Calculations on the Nb_Y defect in M-yttrium orthotantalate in C2/c, No. 15 (1 in 4) with rMGGAC yield a net spin magnetic moment per cell of 2 μB and a max. atomic spin moment ms of 1.502 μB.
With GGA-PBEsol, we obtain for the Mn_Cr (q = 0) defect in AlCr3Mn2S8 in R-3m, No. 166 (28-atom cell) a net spin magnetic moment per cell of 0.903 μB and a max. atomic spin moment ms of 3.843 μB.
With mBEEF, we obtain for the As_Si defect in akimotoite (magnesium metasilicate) in R-3, No. 148 (1 in 8) a net spin magnetic moment per cell of 0.999 μB and a max. atomic spin moment ms of 0.274 μB.
With GAM, we obtain for the S_Br defect (site 3 of 6) in GaRbBr6 in P1, No. 1 (1 in 18) a net spin magnetic moment per cell of 1 μB and a max. atomic spin moment ms of 0.480 μB.
Calculations on the Na_Sr (q = 0) defect in PbSrNa2Cl6 in R3, No. 146 (40-atom cell) with vdW-DF2 yield a net spin magnetic moment per cell of 0.998 μB and a max. atomic spin moment ms of 0.066 μB.
With r²SCAN+rVV10, we obtain for the V_O (q = 0) defect (site 2 of 3) in KCrC4H4O10 in C2/m, No. 12 (40-atom cell) a net spin magnetic moment per cell of 6 μB and a max. atomic spin moment ms of 2.592 μB.
With N12, we obtain for the Bi_Mn defect in H2MnSeO5 in C2/c, No. 15 (1 in 4) (remark: not the ground state) a net spin magnetic moment per cell of 16 μB and a max. atomic spin moment ms of 4.462 μB.
Calculations on the Co_Cu defect in chalcopyrite copper gallium ditelluride (1 in 8) with DFT-LDA yield a net spin magnetic moment per cell of 0.000 μB and a max. atomic spin moment ms of 0.000 μB.
Calculations on the Sn_Ru defect in RuBiF6 in R-3, No. 148 (1 in 4) with r²SCAN+D3(BJ)-ATM yield a net spin magnetic moment per cell of 2 μB and a max. atomic spin moment ms of 0.489 μB.
With DFT-LDA, we obtain for Pd substituting for Bi (5-fold site) in HP-Bi2O3 in P31c (12.5% Pd) a net spin magnetic moment per cell of 1 μB and a max. atomic spin moment ms of 0.482 μB.
With r²SCAN-L, we obtain for the V_F (q = 0) defect (site 2 of 3) in Ruddlesden-Popper Ni2K3F7 (24-atom cell) (remark: not the ground state) a net spin magnetic moment per cell of 7 μB and a max. atomic spin moment ms of 1.749 μB.
With r²SCAN+D3(BJ), we obtain for Sb substituting for Te (site 4 of 4) in TaV3Te8 in P-6m2 (1 in 24) (remark: doubtful) a net spin magnetic moment per cell of 11.81 μB.
Calculations on the V_P (q = 0) defect (site 3 of 4) in Al2InP3 in R3, No. 146 (48-atom cell) with GGA-PBEsol yield a net spin magnetic moment per cell of 1 μB and a max. atomic spin moment ms of 0.065 μB.
With GGA-PBEsol, we obtain for the C_N defect (next to 4 In and 2 Sc) in In2Sc3YN6 in P2/m, No. 10 (1 in 12) (remark: doubtful: the moment doesn't fit the electron count, so bands are partly filled on this k-mesh) a net spin magnetic moment per cell of 0.754 μB and a max. atomic spin moment ms of 0.182 μB.
With r²SCAN-L, we obtain for the Te_Ag defect in delafossite silver indium oxide in R-3m, No. 166 (14.3% Te) a net spin magnetic moment per cell of 1 μB and a max. atomic spin moment ms of 0.243 μB.
Calculations on S substituting for N in C3N in Cmmm (25% S) with rVV10 yield a net spin magnetic moment per cell of 0.940 μB and a max. atomic spin moment ms of 0.341 μB.
Calculations on the Br_S defect in AlPSSe3 in P1, No. 1 (1 in 8) with GGA-PBEsol yield a net spin magnetic moment per cell of 1 μB and a max. atomic spin moment ms of 0.216 μB.
With r²SCAN+rVV10, we obtain for Cu substituting for Ge in thortveitite-type Sc2Ge2O7 in C2/m (1 in 8) a net spin magnetic moment per cell of 1 μB and a max. atomic spin moment ms of 0.402 μB.
With optB88-vdW, we obtain for Ir substituting for Ru in Ca2LaRuO6 in R-3 (1 in 4) (remark: doubtful: the moment doesn't fit the electron count, so bands are partly filled on this k-mesh) a net spin magnetic moment per cell of 6.85 μB and a max. atomic spin moment ms of 1.849 μB.
With r²SCAN, we obtain for the Cd_Nb defect in wolframite indium orthoniobate (1 in 4) a net spin magnetic moment per cell of 3 μB and a max. atomic spin moment ms of 0.784 μB.
With r²SCAN, we obtain for the Fe_Mn defect in orthorhombic caesium permanganate in Pnma, No. 62 (1 in 4) a net spin magnetic moment per cell of 1 μB and a max. atomic spin moment ms of 0.682 μB.
Calculations on the V_Cu (q = 0) defect (site 3 of 3) in popovite (Cu5As2O10) (34-atom cell) with GAM yield a net spin magnetic moment per cell of 6.972 μB and a max. atomic spin moment ms of 0.541 μB.
With SCAN+rVV10, we obtain for the Re_Si defect in silicon(IV) oxide in P6322, No. 182 (1 in 12) a net spin magnetic moment per cell of 3 μB and a max. atomic spin moment ms of 2.221 μB.
With TASK, we obtain for the H_i (q = 0) defect in K2PtCl6-type rubidium hexachlorohafnate (36-atom cell) a net spin magnetic moment per cell of 1 μB and a max. atomic spin moment ms of 0.311 μB.